{"formula": "oxidative addition Rh(acac)(g) + H2(g) → RhH2(acac)(g)", "case": "acac: acetylacetonate", "xc": "r2SCAN-D4//ωB97X-D3(BJ)", "remark": "the same calculation in ωB97M-V missed its lab check on activation energies; a ground state's spin is unsure; a lower saddle may exist", "transition-state enthalpy at 298 K (relative to the separated reactants, singlet path, step 2 of 2) [kJ/mol]": -95.8}
{"formula": "ligand-exchange pathway from SiF4 + AlH(CH3)2 to SiHF3 + Al(CH3)2F in the gas phase", "xc": "PW6B95-D3(BJ)//ωB97X-D3(BJ)", "remark": "not checked against measurements", "transition-state enthalpy at 298 K (relative to the separated reactants, singlet path, step 2 of 2) [kJ/mol]": -27.9}
{"formula": "gas-phase reaction Si(CH3)3(N(CH3)2) + Si(NH2)4 → Si(CH3)3(NH2) + Si(NH2)3(N(CH3)2)", "case": "second reactant: a molecular model of an amino group; surface modeled: silicon nitride", "xc": "ωB97M-V//ωB97X-D3(BJ)", "remark": "not checked against measurements", "transition-state enthalpy at 298 K (relative to the separated reactants, singlet path, step 1 of 2) [kJ/mol]": 105.5}
{"formula": "the gas-phase ligand exchange Cu(Me-amd) + AlCl3 → CuCl + Al(Me-amd)Cl2", "case": "Me-amd: N,N'-dimethylacetamidinate", "xc": "ωB97M-V//ωB97X-D3(BJ)", "remark": "not checked against measurements", "transition-state enthalpy at 298 K (relative to the separated reactants, singlet path, step 2 of 2) [kJ/mol]": -229.5}
{"formula": "the gas-phase addition MoO2Br2 + HCHO → Mo(HCOO)(OH)Br2", "xc": "CCSD(T)//ωB97X-D3(BJ)", "remark": "not checked against measurements; its basis overbinds saddles with such heavy atoms, so the barrier is probably too low", "transition-state enthalpy at 298 K (relative to the separated reactants, singlet path, step 1 of 2) [kJ/mol]": 76.5}
{"formula": "gas-phase reaction WF6 + Si(NH2)4 → W(NH2)F5 + SiF(NH2)3", "case": "second reactant: a molecular model of an amino group; surface modeled: silicon nitride", "xc": "r2SCAN-D4//ωB97X-D3(BJ)", "remark": "not checked against measurements; part of the path wasn't followed, so the barrier may be higher", "transition-state enthalpy at 298 K (relative to the separated reactants, singlet path) [kJ/mol]": 30.2}
{"formula": "the gas-phase ligand exchange NbBr5 + Al(C2H5)3 → Nb(C2H5)Br4 + Al(C2H5)2Br", "xc": "ωB97M-V//ωB97X-D3(BJ)", "remark": "not checked against measurements", "transition-state enthalpy at 298 K (relative to the separated reactants, singlet path, step 2 of 2) [kJ/mol]": -75.6}
{"formula": "Ir(CH2CHCH2)(CO)2 + H2 → IrH2(CH2CHCH2)(CO)2 (gas phase, oxidative addition)", "xc": "r2SCAN-D4//ωB97X-D3(BJ)", "remark": "the same calculation in ωB97M-V missed its lab check on activation energies; DFT didn't confirm the whole path", "transition-state enthalpy at 298 K (relative to the separated reactants, singlet path, step 1 of 2) [kJ/mol]": 17.1}
{"formula": "IrCl(CO)2 + H2 → IrH2Cl(CO)2 (gas phase, oxidative addition)", "xc": "ωB97M-V//ωB97X-D3(BJ)", "remark": "this method missed its lab check on activation energies", "transition-state enthalpy at 298 K (relative to the separated reactants, singlet path, step 2 of 2) [kJ/mol]": -34.6}
{"formula": "gas-phase ligand exchange Ni(CH2CHCH2)Cp + SiH3N(CH3)2 → Ni(N(CH3)2)Cp + SiH3CH2CHCH2", "xc": "PW6B95-D3(BJ)//ωB97X-D3(BJ)", "remark": "not checked against measurements; spin-contaminated; part of the path wasn't followed, so the barrier may be higher", "transition-state enthalpy at 298 K (relative to the separated reactants, singlet path) [kJ/mol]": 123.8}
{"formula": "the gas-phase protolysis TiI4 + N2H4 → Ti(NH2NH)I3 + HI", "xc": "ωB97M-V//ωB97X-D3(BJ)", "remark": "this method missed its lab check on activation energies", "transition-state enthalpy at 298 K (relative to the separated reactants, singlet path, step 2 of 2) [kJ/mol]": -22.1}
{"formula": "the gas-phase reaction Si(CH3)2(N(CH3)2)2 + Si(NH2)4 → Si(CH3)2(NH2)(N(CH3)2) + Si(NH2)3(N(CH3)2)", "case": "second reactant: a molecular model of an amino group; surface modeled: silicon nitride", "xc": "r2SCAN-D4//ωB97X-D3(BJ)", "remark": "not checked against measurements; one step's saddle wasn't found in DFT", "transition-state enthalpy at 298 K (relative to the separated reactants, singlet path, step 1 of 2) [kJ/mol]": 114.1}
{"formula": "gas-phase silyl group transfer between RhCl(CO)2 and Si2Cl6 producing Rh(SiCl3)(CO)2 and SiCl4", "xc": "PW6B95-D3(BJ)//ωB97X-D3(BJ)", "remark": "not checked against measurements", "transition-state enthalpy at 298 K (relative to the separated reactants, singlet path, step 2 of 2) [kJ/mol]": -89.7}
{"formula": "gas-phase protolysis Pt(MeCp)(CH3)3 + HI → Pt(MeCp)(CH3)2I + CH4", "xc": "ωB97M-V//ωB97X-D3(BJ)", "remark": "this method missed its lab check on activation energies", "transition-state enthalpy at 298 K (relative to the separated reactants, singlet path, step 1 of 2) [kJ/mol]": 83.6}
{"formula": "gas-phase ligand exchange Mo(CH2CHCH2)Cp(CO)2 + Zn(C2H5)2 → Mo(C2H5)Cp(CO)2 + Zn(CH2CHCH2)(C2H5)", "xc": "r2SCAN-D4//ωB97X-D3(BJ)", "remark": "not checked against measurements", "transition-state enthalpy at 298 K (relative to the separated reactants, singlet path, step 1 of 2) [kJ/mol]": 108.6}
{"formula": "the gas-phase ligand exchange TiBr4 + Al(C2H5)3 → Ti(C2H5)Br3 + Al(C2H5)2Br", "xc": "r2SCAN-D4//ωB97X-D3(BJ)", "remark": "not checked against measurements", "transition-state enthalpy at 298 K (relative to the separated reactants, singlet path, step 1 of 2) [kJ/mol]": -15.9}
{"formula": "the gas-phase ligand exchange NbCl5 + AlH3 → NbHCl4 + AlH2Cl", "xc": "PW6B95-D3(BJ)//ωB97X-D3(BJ)", "remark": "not checked against measurements", "transition-state enthalpy at 298 K (relative to the separated reactants, singlet path, step 2 of 2) [kJ/mol]": -110.8}
{"formula": "gas-phase silyl group transfer between RhCl3 and SiH4 producing Rh(SiH3)Cl2 and HCl", "xc": "CCSD(T)//ωB97X-D3(BJ)", "remark": "not checked against measurements; DFT didn't confirm the whole path; a ground state's spin is unsure; part of the path wasn't followed, so the barrier may be higher; its basis overbinds saddles with such heavy atoms, so the barrier is probably too low", "transition-state enthalpy at 298 K (relative to the separated reactants, triplet path) [kJ/mol]": -50.3}
{"formula": "gas-phase ligand exchange Ir(Me-amd)(CO)2 + BH3 → IrH(CO)2 + BH2N(C(CH3)(NCH3))(CH3)", "case": "Me-amd: N,N'-dimethylacetamidinate", "xc": "PW6B95-D3(BJ)//ωB97X-D3(BJ)", "remark": "not checked against measurements", "transition-state enthalpy at 298 K (relative to the separated reactants, singlet path, step 1 of 2) [kJ/mol]": -99.9}
{"formula": "abstraction PtF6(g) + CH3(g) → PtF5(g) + CH3F(g)", "xc": "PBE0-D3(BJ)//ωB97X-D3(BJ)", "remark": "the same calculation in ωB97M-V missed its lab check on activation energies; spin-contaminated; part of the path wasn't followed, so the barrier may be higher; strong spin-orbit coupling is left out", "transition-state enthalpy at 298 K (relative to the separated reactants, doublet path) [kJ/mol]": -34.0}
{"formula": "gas-phase ligand exchange RuCp2 + AlH3 → RuHCp + AlH2Cp", "xc": "PBE0-D3(BJ)//ωB97X-D3(BJ)", "remark": "not checked against measurements; one step's saddle wasn't found in DFT", "transition-state enthalpy at 298 K (relative to the separated reactants, singlet path, step 1 of 2) [kJ/mol]": 62.5}
{"formula": "gas-phase silyl group transfer between Rh(CH2CHCH2)(CO)2 and SiH4 producing Rh(SiH3)(CO)2 and CH3CHCH2", "xc": "r2SCAN-D4//ωB97X-D3(BJ)", "remark": "not checked against measurements", "transition-state enthalpy at 298 K (relative to the separated reactants, singlet path, step 1 of 2) [kJ/mol]": 18.1}
{"formula": "the gas-phase ligand exchange Ir(EtCp)(chd) + AlH3 → IrH(chd) + AlH2(EtCp)", "case": "chd: 1,3-cyclohexadiene", "xc": "ωB97M-V//ωB97X-D3(BJ)", "remark": "not checked against measurements", "transition-state enthalpy at 298 K (relative to the separated reactants, singlet path, step 1 of 2) [kJ/mol]": 39.0}
{"formula": "gas-phase silyl group transfer between WOF4 and Si2H6 producing WO(SiH3)F3 and SiH3F", "xc": "ωB97M-V//ωB97X-D3(BJ)", "remark": "not checked against measurements; DFT didn't confirm the whole path; part of the path wasn't followed, so the barrier may be higher", "transition-state enthalpy at 298 K (relative to the separated reactants, singlet path) [kJ/mol]": 132.4}
{"formula": "ligand-exchange pathway from HfI4 + Al(CH3)3 to Hf(CH3)I3 + Al(CH3)2I in the gas phase", "xc": "PW6B95-D3(BJ)//ωB97X-D3(BJ)", "remark": "not checked against measurements; a lower saddle may exist; one step's saddle wasn't found in DFT", "transition-state enthalpy at 298 K (relative to the separated reactants, singlet path, step 2 of 2) [kJ/mol]": -2.4}
{"formula": "CuCl + SiH2Cl2 → CuH(SiHCl2)Cl (gas phase, oxidative addition)", "xc": "PBE0-D3(BJ)//ωB97X-D3(BJ)", "remark": "the same calculation in ωB97M-V missed its lab check on activation energies; part of the path wasn't followed, so the barrier may be higher", "transition-state enthalpy at 298 K (relative to the separated reactants, triplet path) [kJ/mol]": 222.3}
{"formula": "gas-phase reaction MoO2Br2 + SiH3OSiOSiH3 → MoO2(SiBr(OSiH3)2)Br", "case": "second reactant: a molecular model of a twofold Si, which is a silylene; surface modeled: silica", "xc": "r2SCAN-D4//ωB97X-D3(BJ)", "remark": "not checked against measurements", "transition-state enthalpy at 298 K (relative to the separated reactants, singlet path, step 2 of 2) [kJ/mol]": -123.6}
{"formula": "gas-phase reaction HfI4 + HOSiH2OSiH2OH → Hf(OSiH2OSiH2OH)I3 + HI", "case": "path: proton relay through the neighboring OH; second reactant: a molecular model of a pair of neighbouring silanols; surface modeled: silica", "xc": "PW6B95-D3(BJ)//ωB97X-D3(BJ)", "remark": "not checked against measurements; the direct proton transfer may be lower", "transition-state enthalpy at 298 K (relative to the separated reactants, singlet path, step 2 of 2) [kJ/mol]": -54.6}
{"formula": "homogeneous gas reaction WOF4 + BH3 → WH(BH2O)F4 (addition route)", "xc": "PBE0-D3(BJ)//ωB97X-D3(BJ)", "remark": "not checked against measurements", "transition-state enthalpy at 298 K (relative to the separated reactants, singlet path, step 1 of 2) [kJ/mol]": -6.5}
{"formula": "vapor-phase oxidative addition reaction between Ir(acac)(CO) and CH4 yielding IrH(acac)(CH3)(CO)", "case": "acac: acetylacetonate", "xc": "ωB97M-V//ωB97X-D3(BJ)", "remark": "this method missed its lab check on activation energies", "transition-state enthalpy at 298 K (relative to the separated reactants, singlet path, step 2 of 2) [kJ/mol]": -83.6}
{"formula": "gas-phase reaction of Ru(dmbd)(CO)2 with CH4 yielding RuH(dmbd)(CH3)(CO)2 via oxidative addition", "case": "dmbd: 2,3-dimethylbutadiene", "xc": "PW6B95-D3(BJ)//ωB97X-D3(BJ)", "remark": "the same calculation in ωB97M-V missed its lab check on activation energies", "transition-state enthalpy at 298 K (relative to the separated reactants, singlet path, step 1 of 2) [kJ/mol]": 33.6}
{"formula": "gas-phase reaction SiCl(CH3)3 + Si(CH3)(OSiH3)3 → Si(CH3)4 + SiCl(OSiH3)3", "case": "second reactant: a molecular model of a methyl; surface modeled: a low-k organosilicate", "xc": "ωB97M-V//ωB97X-D3(BJ)", "remark": "not checked against measurements; another of the model's groups binds in the highest saddle, which may lie too low", "transition-state enthalpy at 298 K (relative to the separated reactants, singlet path, step 2 of 2) [kJ/mol]": 221.4}